With r²SCAN-D4/SMD//B3LYP-D4, we obtain for the aqueous cleavage of the Si-O bond of Si(OH)3-OPO(OH)2 (a cluster model of phosphosilicate glass) by F⁻ (associative pathway, 3 additional explicit waters, etchant concentration 1 mol/L) (remark: this method missed its lab check) a reactant-complex free energy at 25 °C, referenced to the free reactants of -42.5 kJ/mol, a relative Gibbs energy of TS1 (Si-F bond forming and H transfer, 25 °C, separated reactants taken as zero) of -11.9 kJ/mol, a ΔG$_{IM}$ relative to the sum of the isolated reactants (adduct intermediate, T = 25 °C) of -45.5 kJ/mol, a Gibbs free energy of TS2 (Si–O bond cleavage) relative to the separated reactants at 25 °C of -38.3 kJ/mol and a Gibbs free energy of the product complex relative to the separated reactants at 25 °C of -58.7 kJ/mol. Calculations on neutral Ga–P bond hydrolysis in Ga(OH)$_2$(H$_2$O)–PH$_2$ (GaP cluster model) in water (neat H₂O, hydrolytic route, 2 added explicit H₂O) with DLPNO-CCSD(T)/CBS//B3LYP-D4 plus ωB97M-V/SMD solvation (remark: this method missed its lab check; includes the metal's uptake of water; the metal may hold too few waters) yield a reactant-complex free energy at 25 °C, referenced to the free reactants of 4.9 kJ/mol, a G(TS1) − G(separated reactants) for H transfer at 25 °C of 76.2 kJ/mol, a ΔG(separated reactants → intermediate) at 25 °C (bond intact, no new groups on the metal other than aqua ligands) of 23.2 kJ/mol and a Gibbs free energy of the product complex relative to the separated reactants at 25 °C of -0.4 kJ/mol. Calculations on the rupture of the Si–N bond of SiF$_3$-NHSiH$_3$ (a molecular model of silicon nitride) by a water molecule aided by the H$_2$PO$_4$⁻ anion under aqueous conditions (associative pathway, 3 additional explicit waters, etchant concentration 1 mol/L) with ωB97M-V/C-PCM//B3LYP-D4 (remark: this method missed its lab check) yield a reactant-complex free energy at 25 °C, referenced to the free reactants of 15.6 kJ/mol, a Gibbs free energy of the first transition state (Si-O bond formation and 3 H transfers) relative to the separated reactants at 25 °C of 26.4 kJ/mol, a ΔG of the first intermediate (adduct) vs. separated reactants at 25 °C of -17.9 kJ/mol, a free energy of the hydrogen-transfer transition state TS2 with respect to the isolated reactants at 25 °C of 15.2 kJ/mol, a ΔG of the second intermediate vs. separated reactants (adduct, 25 °C) of -16.8 kJ/mol and a G$_{rel}$ of the 3rd TS (Si-O bond-forming step, T = 25 °C, zero at separated reactants) of 3.0 kJ/mol. Calculations on the F⁻-facilitated Si–Si hydrolysis step in aqueous silicon etching (cluster model Si(SiH$_3$)$_2$(OH)-SiH$_3$) (explicit solvation by 3 extra waters, 1 molar etchant, direct channel, not via an adduct) with ωB97M-V/C-PCM//B3LYP-D4 (remark: this method missed its lab check) yield a reactant-complex free energy at 25 °C, referenced to the free reactants of 16.3 kJ/mol, a G$_{rel}$ of TS1 (Si-O formation, Si-Si scission, H transfer, T = 25 °C, isolated reactants as zero) of 75.6 kJ/mol, a Gibbs free energy of the intermediate (bond cleaved, new group on the central atom) relative to the separated reactants at 25 °C of 59.5 kJ/mol, a free energy of the hydrogen-transfer transition state TS2 with respect to the isolated reactants at 25 °C of 65.5 kJ/mol and a Gibbs free energy of the product complex relative to the separated reactants at 25 °C of -75.1 kJ/mol. Calculations on the aqueous oxidation of the Si-Ge bond of SiH2(GeH3)-GeH3 (a cluster model of SiGe) by peracetic acid with HF (3 additional explicit water molecules, 1 M preassociated etchant, single-step oxidation) with ωB97M-V/C-PCM//B3LYP-D4 (remark: this method missed its lab check) yield a reactant-complex free energy at 25 °C, referenced to the free reactants of 34.7 kJ/mol, a Gibbs energy of the transition state relative to the separated reactants (Si-O forms, Ge-O forms, Si-Ge breaks, O-O breaks and 2 H transfers, 25 °C) of 129.3 kJ/mol and a Gibbs free energy of the product complex relative to the separated reactants at 25 °C of -396.6 kJ/mol. With LC-ωPBE-D3(BJ)/SMD//B3LYP-D4, we obtain for aqueous Si-O scission with H$_2$PO$_4$⁻ as the etching species (Si(OSiH$_3$)F$_2$-OSiH$_3$ cluster for SiO$_2$) (associative pathway, 3 additional explicit waters, etchant concentration 1 mol/L) (remark: this method missed its lab check) a reactant-complex free energy at 25 °C, referenced to the free reactants of 24.7 kJ/mol, a ΔG of the first intermediate (adduct) vs. separated reactants at 25 °C of 1.7 kJ/mol, a relative free energy of TS2 at 25 °C (Si-O bond formation, separated reactants taken as zero) of 30.8 kJ/mol, a ΔG of the second intermediate vs. separated reactants (adduct, 25 °C) of 15.0 kJ/mol, a Gibbs energy ΔG at 25 °C of the third intermediate (an adduct) referenced to infinitely separated reactants of 32.1 kJ/mol and a free energy of the adduct INT4 relative to the isolated reactants at 25 °C of 29.4 kJ/mol. Calculations on Si nitride Si-N scission by HF (Si(NH$_2$)$_2$F-NHSiH$_3$ cluster, aqueous phase) (1 further explicit water, etchant at 1 mol/L, associative path) with DLPNO-CCSD(T)/CBS//B3LYP-D4 plus ωB97M-V/SMD solvation (remark: this method missed its lab check) yield a reactant-complex free energy at 25 °C, referenced to the free reactants of 26.3 kJ/mol, a Gibbs free energy of the first transition state (Si-F bond formation) relative to the separated reactants at 25 °C of 37.3 kJ/mol, a ΔG of the first intermediate (adduct) vs. separated reactants at 25 °C of -54.8 kJ/mol, a free energy at 25 °C of the second activated complex (2 hydrogen transfers) relative to the sum of the individual reactant free energies of 35.1 kJ/mol, a ΔG of the second intermediate vs. separated reactants (adduct, 25 °C) of -18.3 kJ/mol and a G$_{rel}$ of the 3rd TS (Si-N bond-breaking step, T = 25 °C, zero at isolated reactants) of -15.8 kJ/mol. Calculations on HCl-mediated In–O bond scission in the In$_2$O$_3$ model cluster InF$_2$(H$_2$O)-OIn(OH)$_2$(H$_2$O) in water (route starting with metal binding of the new group, in 1 M pre-associated etchant with 3 extra explicit solvent waters) with r²SCAN-D4/SMD//B3LYP-D4 (remark: this method missed its lab check; includes the metal's uptake of water; the metal may hold too few waters; forms with a further bridge, which can be much lower, were left out) yield a reactant-complex free energy at 25 °C, referenced to the free reactants of -118.5 kJ/mol, a Gibbs free energy of the first transition state (In-Cl bond formation) relative to the separated reactants at 25 °C of -71.8 kJ/mol, a free energy at 25 °C of the intermediate with the bond unbroken and a new non-aqua ligand on the metal centre, relative to the isolated reactants of -128.1 kJ/mol, a Gibbs free energy of TS2 (In–O bond cleavage) relative to the separated reactants at 25 °C of -80.9 kJ/mol and a Gibbs free energy of the product complex relative to the separated reactants at 25 °C of -88.7 kJ/mol.